Computed values

compound & symmetry & method & elastic constant C44 [GPa] & Poisson's ratio (Hill average) & longitudinal speed of sound in a polycrystal [km/s] & transverse speed of sound in a polycrystal [km/s] & elastic Debye temperature [K] \\
\hline
Cd6HgSe7 & R3m & Stillinger-Weber (force field) & 26.65 & 0.269 & 3.885 & 2.186 & 239.2 \\